Simulation summary

Compound	Case	Method	Remark	Result
HN(CH3)2 adsorbed on Si-terminated CoSi2(111)	-	rev-vdW-DF2	-	d(N_ads–Si_surf), shortest 2.02 Å; intra-adsorbate C–N bond length 1.49 Å
SiHN(CH<sub>3</sub>)<sub>2</sub> on Si-terminated NbSi<sub>2</sub>(10-12)	-	rev-vdW-DF2	-	d(N_ads–Si_surf), shortest 1.94 Å; d<sub>min</sub>(Si_ads-Si_surf) 2.53 Å; d(Si_ads–Nb_surf), shortest 2.62 Å; intra-adsorbate C–N bond length 1.48 Å; intra-adsorbate N–Si bond length 1.95 Å; intra-adsorbate Si–H bond length 1.51 Å
CH<sub>3</sub>N adsorbate on the silicon-terminated (112) face of tetragonal-phase WSi<sub>2</sub>	-	rev-vdW-DF2	-	d(N_ads–Si_surf), shortest 1.80 Å; d(N_ads–W_surf), shortest 2.24 Å; intra-adsorbate C–H bond length 1.10 Å; intra-adsorbate C–N bond length 1.48 Å
N(CH<sub>3</sub>)<sub>2</sub>/δ-Ni<sub>2</sub>Si(100) (Ni-terminated, axes b < a < c)	-	rev-vdW-DF2	-	d(N_ads–Si_surf), shortest 1.84 Å; d(N_ads–Ni_surf), shortest 2.04 Å; intra-adsorbate C–H bond length 1.10 Å; longest intra-adsorbate C-N bond length 1.48 Å
adsorbed SiH<sub>3</sub>N(CH<sub>3</sub>)<sub>2</sub> on the Si termination of C49-TiSi<sub>2</sub>(021) (indexed with a < c < b)	-	rev-vdW-DF2	the surface itself rearranges	d(N_ads–Si_surf), shortest 1.90 Å; d(Si_ads–Ti_surf), shortest 2.63 Å; d<sub>min</sub>(Si_ads-Si_surf) 2.83 Å; d(H_ads–Ti_surf), shortest 1.85 Å; intra-adsorbate C–N bond length 1.49 Å; intra-adsorbate N–Si bond length 1.97 Å
adsorbed atomic N on (2×1) Si(100) in which every dimer has one NH<sub>2</sub> at one end and one H at the other, the NH<sub>2</sub> ends all on the same side of the row	θ = 0.85 nm⁻²	r2SCAN+rVV10	the gap nearly closes, so it's sensitive to the cell and method; a bond of the surface opens	length of the shortest adsorbate-to-surface N-Si bond 1.65 Å
NO adsorbed on Ni/Si-terminated NiSi(111)	-	rev-vdW-DF2	-	d(N_ads–Si_surf), shortest 1.79 Å; d(O_ads–Si_surf), shortest 1.78 Å; d(O_ads–Ni_surf), shortest 2.14 Å; intra-adsorbate N–O bond length 1.49 Å
NO adsorbed on bare Si0.5Ge0.5(100), with buckled dimers (p(2×2))	coverage 0.82 per nm², intact	r2SCAN+rVV10	one random arrangement of the alloy; at best metastable, as a reacted form is lower in r2SCAN+rVV10; a bond of the surface opens	length of the shortest adsorbate-to-surface N-Si bond 1.71 Å; length of the shortest adsorbate-to-surface O-Si bond 1.73 Å; largest Δd(N-O) on adsorption 0.301 Å
SiIN(C(CH3)(NCH3))(CH3) adsorbed on Si-terminated IrSi(011) (axes b < a < c)	-	rev-vdW-DF2	-	d(N_ads–Si_surf), shortest 1.86 Å; d(Si_ads–Ir_surf), shortest 2.31 Å; longest intra-adsorbate C-N bond length 1.47 Å; internal C-C bond length of the adsorbate 1.50 Å; intra-adsorbate N–Si bond length 1.83 Å; intra-adsorbate Si–I bond length 2.53 Å
NH<sub>2</sub> on Si-terminated Mo<sub>3</sub>Si(110)	-	rev-vdW-DF2	-	d(N_ads–Si_surf), shortest 1.82 Å; d(N_ads–Mo_surf), shortest 2.31 Å; intra-adsorbate N–H bond length 1.02 Å
CH<sub>3</sub>C(CH<sub>3</sub>)N on Si-terminated NiSi<sub>2</sub>(111)	-	rev-vdW-DF2	-	d(N_ads–Si_surf), shortest 1.71 Å; internal C-C bond length of the adsorbate 1.50 Å; intra-adsorbate C–N bond length 1.28 Å
adsorbed SiF<sub>2</sub>N(CH<sub>3</sub>)<sub>2</sub> on the Si-terminated (011) facet of PtSi (axes chosen so that b < a < c)	-	rev-vdW-DF2	-	d(N_ads–Si_surf), shortest 1.93 Å; d(Si_ads–Pt_surf), shortest 2.34 Å; d<sub>min</sub>(Si_ads-Si_surf) 2.82 Å; longest intra-adsorbate C-N bond length 1.50 Å; intra-adsorbate N–Si bond length 1.91 Å; intra-adsorbate Si–F bond length 1.61 Å
HN(CH3)2 adsorbed on Si-terminated ZrSi2(021) (axes c < a < b)	-	rev-vdW-DF2	-	d(N_ads–Si_surf), shortest 2.02 Å; intra-adsorbate C–N bond length 1.49 Å
SiIN(C(CH<sub>3</sub>)(NCH(CH<sub>3</sub>)<sub>2</sub>))(CH(CH<sub>3</sub>)<sub>2</sub>)* on Co/Si-terminated CoSi(100)	-	rev-vdW-DF2	-	d(N_ads–Si_surf), shortest 1.97 Å; d(H_ads–Co_surf), shortest 1.82 Å; d(Si_ads–Co_surf), shortest 2.19 Å; d<sub>min</sub>(Si_ads-Si_surf) 2.62 Å; d(I_ads–Co_surf), shortest 2.67 Å; longest carbon-carbon bond length in the adsorbate 1.53 Å
atomic N adsorbed on amorphous SiO2 with 4.1 F per nm²	θ = 0.69 nm⁻²	r2SCAN+rVV10	distant slab atoms move, so it may depend on the cell's size; one small patch, and a learned potential made the glass; the surface is metastable, as it has a lower form; a bond of the surface opens	length of the shortest adsorbate-to-surface N-Si bond 1.77 Å; length of the shortest adsorbate-to-surface N-O bond 1.38 Å
(CH<sub>3</sub>)<sub>3</sub>CNH adsorbate on the silicon-terminated (112) face of tetragonal-phase MoSi<sub>2</sub>	-	rev-vdW-DF2	-	d(N_ads–Si_surf), shortest 1.73 Å; longest carbon-carbon bond length in the adsorbate 1.54 Å; intra-adsorbate C–N bond length 1.48 Å
SiH3N(C(CH3)(NCH3))(CH3) adsorbed on Ru/Si-terminated CsCl-type RuSi(110)	-	rev-vdW-DF2	some starts fell apart, so it may be short-lived	d(N_ads–Si_surf), shortest 1.92 Å; d(Si_ads–Ru_surf), shortest 2.34 Å; d<sub>min</sub>(Si_ads-Si_surf) 2.87 Å; d(H_ads–Ru_surf), shortest 1.67 Å; longest intra-adsorbate C-N bond length 1.47 Å; internal C-C bond length of the adsorbate 1.50 Å
CH3N adsorbed on Si-terminated TiSi(210) (axes b < c < a)	-	rev-vdW-DF2	-	d(N_ads–Si_surf), shortest 1.79 Å; d(N_ads–Ti_surf), shortest 2.05 Å; intra-adsorbate C–H bond length 1.10 Å; intra-adsorbate C–N bond length 1.47 Å
SiH3(NMe2) adsorbed on bare β-Si3N4(0001)	0.67 intact molecules per nm²	r2SCAN+rVV10	the surface is metastable, as it has a lower form; at best metastable, as a reacted form is lower in r2SCAN+rVV10	length of the shortest adsorbate-to-surface N-Si bond 1.91 Å; largest Δd(Si-N) on adsorption 0.124 Å; largest Δd(C-N) on adsorption 0.061 Å; largest Δd(Si-H) on adsorption -0.015 Å
SiHN(CH3)2 adsorbed on Si-terminated TaSi2(10-12)	-	rev-vdW-DF2	-	d(N_ads–Si_surf), shortest 1.94 Å; d<sub>min</sub>(Si_ads-Si_surf) 2.52 Å; d(Si_ads–Ta_surf), shortest 2.62 Å; intra-adsorbate C–N bond length 1.48 Å; intra-adsorbate N–Si bond length 1.94 Å; intra-adsorbate Si–H bond length 1.51 Å
CH<sub>3</sub>CHNCH<sub>3</sub> on Si-terminated RhSi(011) (MnP prototype, axes b < a < c)	-	rev-vdW-DF2	-	d(N_ads–Si_surf), shortest 1.91 Å; internal C-C bond length of the adsorbate 1.48 Å; longest intra-adsorbate C-N bond length 1.47 Å